DFT results

1. B2 TiZn in Pm-3m, no. 221, (110) surface plane, 4.4 Å film: DFT-PBEsol E_vac − EF 4.42 eV
2. RuCoSi2, (001)-oriented film, about 9 Å thick, with Ir for the outermost Ru: DFT (LDA) E_vac − EF 4.94 eV
3. tetragonal Zr3Si2 in P4/mbm, no. 127, (100) surface plane, 10.7 Å film: DFT-r2SCAN E_vac − EF 3.52 eV
4. β-MoSi2 in P6222, (11-20) surface, 3.8 Å film: DFT (LDA) E_vac − EF 4.91 eV [lab value: MoSi2 (I4/mmm): work function = 4.73 eV]